First-principles data

| Formula | Space group | Method | Result |
|---|---|---|---|
| Rb2NaInP2 | Ibam | r²SCAN | net magnetic moment μ 0.0 Bohr magnetons per atom |
| LiLuS2 | R-3m | DD-RSH-CAM with spin-orbit coupling | calculated minimum direct energy gap less the fundamental gap with the dielectric-dependent range-separated hybrid DD-RSH-CAM 1.26 eV |